First-principles data

formula & symmetry & case & functional & remark & result & measured \\
\hline
NbMoN2 & P63/mmc & neutral H in an interstitial position, 32-atom cell & PW91 & - & DOS within ~0.4 eV of EF 0.282 states/eV per atom & - \\
YFe4Al8 & I4/mmm & neutral Al-site vacancy (14-fold site), 26-atom cell & DFT (PBEsol) & - & DOS within ~0.4 eV of EF 0.648 states/eV per atom; spin polarization P close to the Fermi level -30.64 %; total spin moment per cell 10.72 μ_B; maximum site-projected spin moment 1.520 μ_B & - \\
1T-platinum ditelluride & - & neutral antisite Te on the Pt sublattice, 27-atom cell & rev-vdW-DF2 & doubtful: the cell, or its vacuum, may be too small for this result & DOS within ~0.4 eV of EF 0.395 states/eV per atom & - \\
Hf2SSe2Te & P3m1 & Br on the S site, under +1.2% of biaxial strain in the (0001) plane (on the ordered crystal's own axes), 1 in 4 & PBE+D3(BJ) & - & DOS within ~0.4 eV of EF 0.261 states/eV per atom & - \\
Sn6Ge3Si5 & P1 & neutral antisite Sn on the Si sublattice (next to 2 Si and 2 Sn), 28-atom cell & r2SCAN meta-GGA & - & DOS within ~0.4 eV of EF 0.074 states/eV per atom & - \\
MgAg2Al & Fm-3m & - & DFT (PBE) & - & DOS within ~0.4 eV of EF 0.237 states/eV per atom & - \\
ZrN (zirconium mononitride) & P63/mmc & under +0.8% of biaxial strain in the (0001) plane & WC & - & DOS within ~0.4 eV of EF 0.258 states/eV per atom & - \\
TaW3Se8 & Pmm2 & Bi substituting for Se (site 2 of 4), 12.5% Bi & r2SCAN meta-GGA & - & DOS within ~0.4 eV of EF 0.225 states/eV per atom & - \\
C15 TaV2 & - & neutral N in an interstitial position, 24-atom cell & r2SCAN meta-GGA & doubtful & DOS within ~0.4 eV of EF 0.675 states/eV per atom & - \\
GeSi3C3Sn & P3m1 & neutral Si vacancy (next to 4 C), 32-atom cell & LAK & - & DOS within ~0.4 eV of EF 0.155 states/eV per atom & - \\
TaNbC2 & R-3m & neutral Nb-on-Ta antisite, 28-atom cell & DFT-LDA & - & DOS within ~0.4 eV of EF 0.334 states/eV per atom & - \\
GaAlNP & Pmm2 & Si on the N site, 25% Si & PBE+D3(BJ) & doubtful: the average over energy may be far from the value at the Fermi level itself, and can even change the other way & DOS within ~0.4 eV of EF 0.169 states/eV per atom & - \\
WMoC2 & Pmm2 & neutral C vacancy (next to 4 Mo and 2 W), 32-atom cell & WC & doubtful & DOS within ~0.4 eV of EF 0.264 states/eV per atom & - \\
diamond-cubic Ge & Fd-3m & - & DFT (PBE) & - & DOS within ~0.4 eV of EF 0.044 states/eV per atom; modulus of rigidity (Hill average) 44.34 GPa; aggregate Young's modulus Y (VRH) 106.8 GPa; C11 104.7 GPa; C12 38.01 GPa; C44 53.68 GPa & shear modulus 54.8 GPa, Young's modulus 131.6 GPa (isotropic aggregate from single-crystal data), C11 128.53 GPa (single crystal, 293 K, high purity), C12 47.9 GPa (single crystal, 293 K, ultrasonic), C44 67.1 GPa (diamond structure) \\
Zr2TiPtSi4 & Pm & under -2% of biaxial strain in the (001) plane (on the ordered crystal's own axes) & r2SCAN meta-GGA & doubtful: the average over energy may be far from the value at the Fermi level itself, and can even change the other way & DOS within ~0.4 eV of EF 0.487 states/eV per atom & - \\
TiTaNb2C4 & P4mm & neutral C-site vacancy (next to 5 Nb and 1 Ti), 32-atom cell & r2SCAN meta-GGA & - & DOS within ~0.4 eV of EF 0.323 states/eV per atom & - \\
InAlPSb & P3m1 & Cd on the In site, 1 in 9 & DFT (PBE) & - & DOS within ~0.4 eV of EF 0.132 states/eV per atom & - \\
Cu2STe & P4mm & Sb on the S site, 6.25% Sb & PBE+D3(BJ) & - & DOS within ~0.4 eV of EF 0.535 states/eV per atom & - \\
hcp titanium & - & Hf on a lattice site, 6.25% Hf & r2SCAN meta-GGA & - & DOS within ~0.4 eV of EF 0.990 states/eV per atom & - \\
1T-platinum(IV) selenide & - & under -1.5% of biaxial strain in the (0001) plane & r2SCAN+rVV10 & - & DOS within ~0.4 eV of EF 0.214 states/eV per atom & - \\
AgAl5 & C2/m & Cd substituting for Ag, 1 in 6 & DFT (PBEsol) & - & DOS within ~0.4 eV of EF 0.371 states/eV per atom & - \\
PdNiGe & Pmn21 & - & DFT (PBE) & - & DOS within ~0.4 eV of EF 0.391 states/eV per atom & - \\
Ga4Se3Te3 & Cm & - & DFT-LDA & - & DOS within ~0.4 eV of EF 0.266 states/eV per atom & - \\
HfZr7N8 & C2/m & C on the N site (site 3 of 3), 12.5% C & DFT (PBEsol) & - & DOS within ~0.4 eV of EF 0.304 states/eV per atom & - \\
NbSe2 (niobium(IV) selenide) & - & sheet, under +2.4% of biaxial strain in its plane & DFT (PBEsol) & doubtful & DOS within ~0.4 eV of EF 0.709 states/eV per atom & - \\
InBNSb & P3m1 & Si substituting for B, 1 in 9 & TPSS & - & DOS within ~0.4 eV of EF 0.167 states/eV per atom & - \\
CrB-type CaSi & Cmcm & - & MS2 & - & DOS within ~0.4 eV of EF 0.346 states/eV per atom & - \\
Hf2Zr3CN4 & R-3m & - & r2SCAN meta-GGA & - & DOS within ~0.4 eV of EF 0.292 states/eV per atom & - \\
TiMoTe4 & C2/m & - & DFT-LDA & - & DOS within ~0.4 eV of EF 0.733 states/eV per atom & - \\
Ni3RuPt2 & C2/m & - & PW91 & - & DOS within ~0.4 eV of EF 1.504 states/eV per atom; spin polarization P close to the Fermi level -16.22 %; maximum site-projected spin moment 0.534 μ_B & - \\
CuNiAl2 & P4/mmm & - & DFT (PBE) & - & DOS within ~0.4 eV of EF 0.248 states/eV per atom; mixing enthalpy with respect to Pm-3m NiAl and Pm-3m CuAl -33.38 meV atom⁻¹ & - \\
NiCoO2 & R-3m & Cu on the Co site, 1 in 7 & DFT-LDA & - & DOS within ~0.4 eV of EF 0.810 states/eV per atom; total spin moment per cell 0.008 μ_B; maximum site-projected spin moment 0.004 μ_B & - \\